Calculated properties

compound  case  functional  remark  ⁷¹Ga NMR quadrupolar coupling parameter C_Q [MHz]
InGaZnO4 (amorphous, quench rate = 270 K/ps)  Ga atom (bonded to 5 O at 1.82 to 2.12 Å), quenched structure 3, no defects  LAK on r2SCAN geometries  such values missed their lab check; a learned potential made the glass; the sign means little, as η is near 1  24.2